We ran r2SCAN meta-GGA on YSc2Cu9 in R-3m, #166 and found that its resistivity–mean free path product along the worst axis is 11.5 ×10⁻¹⁶ Ω m².
When Hf2Zn3Al in P63/mmc, #194 is calculated with r2SCAN meta-GGA, the resistivity–mean free path product along the worst axis is 15.2 ×10⁻¹⁶ Ω m² and the current spin polarisation P is -26 %.
We ran r2SCAN meta-GGA on ScRhIrGa in Pmmm and found that its resistivity–mean free path product along the worst axis is 47.8 ×10⁻¹⁶ Ω m².
When NiPd4AlAs in P4/mmm, #123 is calculated with r2SCAN meta-GGA, the resistivity–mean free path product along the worst axis is 35.0 ×10⁻¹⁶ Ω m².
When Mn5Sb4 in I4/m is calculated with r2SCAN meta-GGA, the resistivity–mean free path product along the worst axis is 50.0 ×10⁻¹⁶ Ω m² and the current spin polarisation P is 87 %.
When Sr3CaIr2O9 in P21/c, #14 is calculated with r2SCAN meta-GGA, the resistivity–mean free path product along the worst axis is 251 ×10⁻¹⁶ Ω m² and the current spin polarisation P is -100 %.
When K2TlAs in Pbcm, #57 is calculated with r2SCAN+rVV10, the resistivity–mean free path product along the worst axis is 977 ×10⁻¹⁶ Ω m².
We ran r2SCAN meta-GGA on Hf8C3N3S2 in P-3m1, #164 and found that its resistivity–mean free path product along the worst axis is 38.9 ×10⁻¹⁶ Ω m².